DFT results

When Mg at the Σ13 (510)[001] symmetric tilt grain boundary in fcc Al (one solute atom per 1.22 nm²) is calculated with r2SCAN meta-GGA (remark: not checked against measurements), the free-surface segregation energy, ΔE_seg^FS, relative to substitutional solute in bulk Al, with the solute where cleavage leaves it (negative = segregation favored) is -0.31 eV.